Computed values

DFT-r2SCAN predicts that Hg6Cd (P4/mmm) has an enthalpy of formation of 0.0 eV/atom.